An In atom (bonded to 5 O at 2.05 to 2.22 Å) in InGaZnO4 (amorphous, quench rate = 270 K/ps) (defect-free, quenched sample 2) was studied in r2SCAN (remark: such values missed their lab check, which had only other elements; a learned potential made the glass; the sign means little, as η is near 1), where its ¹¹⁵In quadrupole coupling C_Q (eQV_zz/h) equals 238 MHz and its electric field gradient asymmetry parameter equals 0.93.